shcherbinaite (vanadia), (100) facet, 3.5 Å slab by r2SCAN -> mean nearest-neighbor separation 1.666 Å, distance between the top and bottom atomic planes of the slab 2.436 Å, smallest interatomic separation 1.577 Å